DFT-PBEsol predicts that the band of the antisymmetric Hf-Cl stretch of Cl bonded to Hf (one mode per cell) at the reacting site after the step Hf-O-H* + HfCl4 → Hf-O-HfCl3* + HCl (earlier: HfCl4 binds at O-H and loses Cl as HCl, then H2O replaces the grafted group's Cl with OH, releasing HCl (three times)) on α-cristobalite SiO2(101) with 4.9 single silanols per nm² (1.6 nm² cell) (remark: not checked against measurements; the product may have lower forms; less sure, as it couples to atoms that were held) has an infrared intensity (per cell, field normal to the surface) of 0.7 km/mol.

DFT-PBEsol predicts that the band of the C-H stretch of CH bonded to two C and two Co (one mode per cell) at the reacting site after the step aniline → NHPh* + H* (aniline dissociates at a bond to H) on bare Co(0001) surface (in-plane cell area of 0.8 nm²) (remark: not checked against measurements; the product may have lower forms) has an infrared intensity (per cell, field normal to the surface) of 0.1 km/mol.